Simulation summary

With DFT-r2SCAN, we obtain for As4 Ba2 Mn3 Ru1 in C2/m a magnetic moment per atom of 0.0 Bohr magnetons per atom. With HSEsol, we obtain for Cl3 Pb1 Tl1 in R3c a magnetic moment per atom of 0.0 Bohr magnetons per atom. With DFT-PBE, we obtain for Cs2CoMn2Se4 in C222 a magnetic moment per atom of 0.0 Bohr magnetons per atom. With DFT-r2SCAN, we obtain for NaPH2 in Cmcm a magnetic moment per atom of 0.0 Bohr magnetons per atom. Calculations on Al2 Mg2 N4 Sr1 in Cm with DFT-HSE06 yield a magnetic moment per atom of 0.0 Bohr magnetons per atom. With r2SCAN+rVV10, we obtain for Mn2CrO6 in P42/mnm a magnetic moment per atom of 0.0 Bohr magnetons per atom. Calculations on Be4 F6 Se1 in F4̄3m with DFT-r2SCAN yield a magnetic moment per atom of 0.0 Bohr magnetons per atom. Calculations on O4 Sc1 Sr2 in I4/mmm with DFT-PBE yield a magnetic moment per atom of 0.1 Bohr magnetons per atom.